the reaction Cu(hfac)(vtms)(g) + [AlCl3]2(g) + 2 H2(g) → CuAl(s) + Al(hfac)Cl2(g) + vtms(g) + 4 HCl(g), hfac: hexafluoroacetylacetonate, vtms: vinyltrimethylsilane, SiC5H12 | rev-vdW-DF2 (remark: this method missed its lab check, putting depositions too far uphill) | ΔE_elec of reaction 2.84 eV | reaction free energy ΔG(T = 200 °C, p_i = 1 bar for each gas) 1.29 eV | reaction free energy ΔG(T = 300 °C, p_i = 1 bar for each gas) 0.98 eV | reaction free energy ΔG(T = 400 °C, p_i = 1 bar for each gas) 0.67 eV
GaP (F-43m) at a substitutional Cd doping level of 3.9×10²⁰ cm⁻³ (Ga-site dopant fraction x = 1.56%), periodically doped with neutral impurities, r2SCAN cell parameters from before doping | DFT (r2SCAN) (remark: not checked against measurements) | (E_VBM − E_F)_SOC − (E_VBM − E_F)_noSOC for the rigid-band pristine host with the same number of holes 0.026 eV
amorphous In-Ga-Zn oxide (In:Ga:Zn = 1:1:4), Zn atom (with a share of the trapped electrons; neighbours O at 1.93, 2.07 and 2.08 Å; nearest metal Zn at 2.59 Å; 1.62 Å from the defect) at an O vacancy (charge 0; the missing O was bonded to 4 Zn; nearest metals Zn at 1.6 Å, Zn at 1.7 Å, Zn at 1.8 Å, Zn at 1.8 Å and Ga at 3.5 Å) | HSE06 on r2SCAN geometries (remark: such values missed their lab check; a learned potential made the glass) | ⁶⁷Zn quadrupole coupling constant (C_Q) -16.4 MHz | quadrupole asymmetry parameter η 0.84
Si dangling bond back-bonded to three N atoms near the interface of Si3N4 on the polar faces of Al0.25Ga0.75N, 1.0 Å into the amorphous Si3N4 from interface 2, the N face, (000-1), of Al0.25Ga0.75N against Si3N4, total charge 0, reaction: Si• + HCl → Si-Cl + H | HISS (remark: one path at one site in one model; the dangling bond's spin starts on another atom; not checked against measurements) | ΔE(∞), reactants and products each at infinite separation 0.59 eV
erbium-doped ZrO2, antipolar orthorhombic phase (Pbca), 6.25% of cation sites doped, 1.56% of oxygen sites vacant as compensation, Zr30Er2O63 SQS supercell, one configuration, matched to the polar phase's (001) plane at 0% biaxial strain, own lowest-energy orientation | DFT (r2SCAN) (remark: not checked against measurements) | shortest cell edge in the pseudocubic setting 5.068 Å | median of the three pseudocubic lattice parameters 5.086 Å | largest of the three pseudocubic cell lengths 5.294 Å
N-decorated V_O near the interface between amorphous SiO2 and monolayer MoS2, 1.8 Å into the a-SiO2 from interface 1 | TASK (remark: one site in one model; the same calculation in HSE06 missed its lab check) | (0/-1) charge transition level above the VBM of monolayer MoS2 0.79 eV
the reaction Mo(CH2CHCH2)Cp(CO)2* → Mo(CH2CHCH2)Cp(CO)* + CO* on Mo(111) | r2SCAN+rVV10//rev-vdW-DF2 (remark: this method puts whole depositions too far uphill; an adsorbate's ring lies on the surface, and has nearly left its metal) | reaction energy at infinite separation of the adsorbed species -0.53 eV
SnO2 (P42/mnm) with I on 3.12% of the O sites (1.7×10²¹ cm⁻³), periodic array of neutral dopants, at the undoped r2SCAN lattice, site symmetry m, no spin-orbit coupling | LAK on r2SCAN geometries (remark: the same calculation in HSE06 missed its lab check; the host is distorted throughout the cell; another form is close in energy, and other methods may prefer it) | theoretical ΔE_g (undoped host, same electron density, jellium background) -0.004 eV | absorption-edge upshift ΔE (undoped host + jellium, same electron concentration n) 1.777 eV | m*_opt (undoped host + jellium, same electron concentration) 0.453 m₀ | bare free-carrier plasmon energy of the impurity-free host with the same number of added electrons in jellium 2.29 eV
reaction Co(iPr-amd)2* → Co(CH3CH(CH3)NC(CH3)NC(CH3)CH3)(iPr-amd)* + H* on Co/Si-terminated CoSi(100) precovered with 2.6 CH3 per nm², 1.56 nm² cell, iPr-amd: N,N'-diisopropylacetamidinate | r2SCAN+rVV10//rev-vdW-DF2 (remark: the same calculation in rev-vdW-DF2 missed its lab check on clean surfaces' barriers; a bond is so stretched that an adsorbate may be little more than its pieces; the energy of spin polarization is rev-vdW-DF2's; the barrier may be far too high, as the path may not begin at the reactant's lowest pose; the slab's lower magnetic state isn't used; may be bound too weakly, as this method favours another spin) | reaction barrier measured from the adsorbed reactant 1.17 eV
Pt(111)-(2×2) with 0.25 ML of O in fcc sites, C atom (in C9H9O3Ru; bonded to 2 H, C and Ru; C-C 1.43 Å, C-Ru 2.18 Å) of the adsorbed product of the step Ru(dmbd)(CO)3 → C9H9O3Ru* + H* (Ru(dmbd)(CO)3 dissociates at a C-H bond of one of the diene's methyls; dmbd = 2,3-dimethylbutadiene), θ = 0.94 nm⁻² | RPBE ΔSCF on r2SCAN+rVV10 geometries (remark: its lab check passed, but had no case like this; the program warned about the relaxation's electronic state; the product may have lower forms) | C 1s BE (vs. E_F, one-point calibration to experiment) 283.82 eV
amorphous indium zinc oxide with an atomic In:Zn ratio of 1:2, O atom (neighbours Zn at 1.90 Å (which has 4 O), Zn at 2.07 Å (4 O), In at 2.24 Å (5 O), In at 2.26 Å (6 O)), defect-free, melt-quenched sample 4, broadened by 1 eV, energy scale aligned to the experimental peak of ZnO | r2SCAN with half a core hole (remark: not checked against measurements; a learned potential made the glass) | peak absorption cross section at the oxygen K edge (1st peak out of 3) 0.95 Mb | cross section at the 2nd of 3 maxima in the O K-edge NEXAFS 1.05 Mb | photoabsorption cross-section σ at the 3rd of 3 O K-edge peaks 0.45 Mb
monoclinic zirconium oxide (No. 14), vanadium-for-Zr substitution, charge 0, spin 1/2, about C1 symmetry, nucleus: Zr with 7 O at 2.07 to 2.28 Å, 3.31 Å from the atom with the most spin | hybrid DFT (HSE06) (remark: not checked against measurements) | C_Q(⁹¹Zr) -29.5 MHz | η 0.13
gas-phase dissociation CrO2(NMe2)2 → CrO(NMe2)2 + O | B2GP-PLYP-D3(BJ)//ωB97X-D3(BJ) (remark: not checked against measurements; the double hybrid and the other functionals disagree; spin-contaminated) | D_0 6.77 eV
bare RuO2(110), ordered monolayer of the phosphonic acid C12H27O3P (R-PO(OH)2 → RPO3H* + H*, R = dodecyl, H* on a surface anion), 2.55 molecules per nm², 1 per cell | optB88-vdW on rev-vdW-DF2 geometries (remark: not checked against measurements; r2SCAN+rVV10's magnetism here may be an artefact; without spin, though the layer may be magnetic) | grafting energy per molecule from the vapour onto the ungrafted surface (favourable when negative) -4.87 eV
gaseous Cr(NH2O)(OH)Cl2 | ωB97X-D3(BJ) | dipole moment 4.91 D
reaction Ru(CO)4* + O* → Ru(CO)3* + CO2* on Ru(0001) precovered with 10.1 O per nm², slab area 1.59 × 10⁻¹⁴ cm² per cell | optB88-vdW//rev-vdW-DF2 (remark: the same calculation in rev-vdW-DF2 missed its lab check on clean surfaces' barriers; a ligand is bound by another atom than usual; the barrier may be too high, as the path starts above the reactants' lowest state; the barrier may be too low, as DFT didn't follow the whole path; DFT didn't follow the whole path) | E_act vs. separately adsorbed reactants 2.07 eV
low-density amorphous structure of InGaZnO4 at 5.53 grams per cubic centimetre, O atom (bonded to 1 In, 1 Ga and 2 Zn; 3.14 Å from the defect) at an O vacancy with one H 2.7 Å away (charge -1; as H on metal; the missing O was bonded to 2 In and 1 Zn; the metals nearest to the vacant site are Zn at 1.7 Å, In at 1.7 Å, In at 2.3 Å, Zn at 3.2 Å and In at 3.3 Å) | HSE06 on r2SCAN geometries (remark: such values missed their lab check; a learned potential made the glass; metals trap two of the electrons, and in HSE06 such forms are almost never as stable as charge +1; the sign means little, as η is near 1) | ¹⁷O NMR quadrupolar coupling parameter C_Q 4.25 MHz
germanium, Bi–vacancy complex (Bi_Ge–V_Ge), experimental lattice parameters, q = -2, S = 1/2, approximately Cs symmetry | r2SCAN on HSE06 geometries (remark: probably depends on the cell's size; sensitive to the k-mesh) | total spin population on the Bi atoms 0.00 electrons | total spin population on the Ge atoms 1.00 electrons
AlSb (F-43m) with Sn on 6.25% of the Al sites (1.1×10²¹ cm⁻³), periodic array of neutral dopants, at the undoped r2SCAN+rVV10 lattice, no spin-orbit coupling | HSE06 on r2SCAN geometries (remark: not checked against measurements; its carriers are neither clearly free nor bound) | theoretical mean in-gap impurity-band position ⟨E_IB⟩ − E_VBM (minority spin) 1.68 eV | theoretical minimum energy E_min of the impurity-derived minority-spin gap states (vs. VBM) 1.34 eV | theoretical top of the minority-spin in-gap impurity band relative to the VBM 1.86 eV | in-gap impurity band (IB) occupancy for minority spin 5 % | degree of localisation on Sn of the minority-spin impurity band in the gap 17 % | contribution from the neighbours of Sn to the impurity band in the band gap (minority spin) 35 %
reaction [Au(C3H3O4)(H2O)](aq) ⇌ [Au(C3H3O4)(OH)]⁻(aq) + H⁺(aq), ligand, in any protonation state: malonate | r2SCAN-D4/SMD//B3LYP-D4 with 12 explicit outer waters (remark: the same calculation in ωB97M-V/SMD missed its lab check; the method's mean absolute error on like measurements is 2.6 log units) | pKa (25 °C) 3.7
InGaZnO4 (R3m) with Mn on 11.1% of the Zn sites (1.4×10²¹ cm⁻³), crystal with Ga and Zn in separate layers, periodic array of neutral dopants, at the undoped r2SCAN lattice, no spin-orbit coupling | DFT (r2SCAN) (remark: not checked against measurements) | magnetic moment per dopant atom 4.98 μB | local spin moment m_Mn 4.44 μB | spin magnetic moment on the atoms coordinating Mn 0.17 μB
α-cristobalite SiO2(101) with 4.9 single silanols per nm², band of the O-H stretch of OH bonded to B (one mode per cell) at the reacting site before the step B-O-H* + HfCl4 → B-O-HfCl3* + HCl (earlier: BCl3 binds at O-H and loses Cl as HCl, then H2O replaces the grafted group's Cl with OH, releasing HCl (twice)), 1.6 nm² cell | DFT (PBEsol) (remark: such values missed their lab check in r2SCAN+rVV10) | wave number (harmonic) 3707 1/cm
O_i in a-In-Ga-Zn-O (In:Ga:Zn = 1:3:6), mean across sites | DD-PBE0 (remark: a learned potential made the glass; not checked against measurements; it may sooner change its charge at some sites; a lower hop is often missed) | lowest single-hop barrier (charge -2, the spare oxide ion moves on) 0.81 eV
sinoite (disilicon dinitride oxide), Mo-for-Si substitution (Mo_Si) | DD-RSH-CAM | nearest-neighbor Mo-O distance (charge state -4) 2.08 Å | off-center displacement of Mo (charge state -4) 0.77 Å
non-crystalline TiSi2O6, reaction Ti-O + NH3 → Ti-NH2 + H-O of one molecule with one Ti-O bond, one typical bond, r = 1.93 Å, θ(Ti–O–Ti) = 92°/128° to it, nearest neighbors of attacked Ti: 5 O, of leaving O: 3 Ti | r2SCAN+rVV10 (remark: a learned potential made the glass; other bonds change too) | zero-point contribution to the precursor-state energy (referenced to the gas-phase molecule and pristine glass) 0.14 eV | zero-point energy (ZPE) contribution to the transition state energy, referenced to the isolated molecule and the empty glass 0.04 eV | ZPE correction to the reaction energy (from the gas-phase molecule and pristine glass) 0.10 eV
gas-phase ligand-exchange reaction MoO(CH3)Cl3 + Al(CH3)3 → MoO(CH3)2Cl2 + Al(CH3)2Cl | transition-state theory with Eckart tunneling on PBE0-D3(BJ)//ωB97X-D3(BJ) (remark: not checked against measurements; overstated, as the saddle lies below the reactants) | log10 k at 100 °C (high-pressure limit, k in cm³ molecule⁻¹ s⁻¹) -13.3 | log10 k at 200 °C (high-pressure limit, k in cm³ molecule⁻¹ s⁻¹) -13.8 | log10 k at 300 °C (high-pressure limit, k in cm³ molecule⁻¹ s⁻¹) -14.2 | log10 k at 400 °C (high-pressure limit, k in cm³ molecule⁻¹ s⁻¹) -14.4
amorphous oxide with a metal composition of In:Ga:Zn = 10:1:1, O atom (bonded to 3 In and 1 Ga; 3.02 Å from the defect) at an O vacancy (charge 0; the missing O was bonded to 2 In, 1 Ga and 1 Zn; nearest metals In at 1.4 Å, Ga at 1.7 Å, In at 2.5 Å, Zn at 2.6 Å and In at 3.5 Å) | HSE06 on r2SCAN geometries (remark: such values missed their lab check; a learned potential made the glass) | ¹⁷O NMR quadrupolar coupling parameter C_Q -1.77 MHz
Mg/Mo co-doped orthorhombic Pbcn HfO2 with 6.25% Mg and 6.25% Mo on the cation sites, fully relaxed, single Hf28Mg2Mo2O64 SQS | HSE06 on r2SCAN+rVV10 geometries (remark: not checked against measurements) | theoretical E_g (counting any defect levels) 3.46 eV
indium-doped HfO2, antipolar orthorhombic phase (Pbca), 6.25% of cation sites doped, 1.56% of oxygen sites vacant as compensation, Hf30In2O63 SQS supercell, one configuration, matched to the polar phase's (111) plane at 0% biaxial strain, own lowest-energy orientation | DFT (PBEsol) (remark: not checked against measurements) | energy referenced to the polar Pca21 film -11.5 meV per formula unit
HfO2/SiO2 on Si(001), O atom (bonded to 1 Si at 1.72 Å and 2 Hf at 2.03 to 2.17 Å; 1.9 Å from the defect's centre; 0.3 Å into the amorphous SiO2 from the SiO2/HfO2 interface nearest the channel's upper face) at an O vacancy (charge +2; 0.5 Å into the amorphous SiO2 from the SiO2/HfO2 interface nearest the channel's upper face) in a stack | HSE06 ΔSCF (remark: atoms' shifts narrowly missed their lab check; one small model of the interface; includes a wider rearrangement of the stack; the defect has rebonded away from its first site; a final state kept from drawing electrons into an empty level) | O 1s XPS peak shift on the binding-energy scale, measured from the mean position inside the defect-free amorphous SiO2 covering the top of the channel 1.03 eV
AlCl/Rh(100), slab area 1.16 × 10⁻¹⁴ cm² per cell | RPBE//rev-vdW-DF2 (remark: not checked against measurements; lies above a mixture of thinner and denser layers in rev-vdW-DF2) | average adsorption energy per adsorbate at a coverage of 3.4 nm⁻² (negative if bound) -3.32 eV | average adsorption energy per adsorbate at a coverage of 5.2 nm⁻² (negative if bound) -3.31 eV | average adsorption energy per adsorbate at a coverage of 12.0 nm⁻² (negative if bound) -2.40 eV
amorphous oxide with a metal composition of In:Ga:Zn = 1:1:2, Zn atom (bonded to 4 O; 3.31 Å from the defect) at an O vacancy with one H 4.8 Å away (charge -1; as H on metal; the missing O was bonded to 1 In and 2 Zn; the metals nearest to the vacant site are In at 1.4 Å, Zn at 2.0 Å, Zn at 2.5 Å, Zn at 3.1 Å and Zn at 3.3 Å) | HSE06 on r2SCAN geometries (remark: such values missed their lab check; a learned potential made the glass; metals trap two of the electrons, and in HSE06 such forms are almost never as stable as charge +1) | ⁶⁷Zn quadrupole coupling constant (C_Q) 33.0 MHz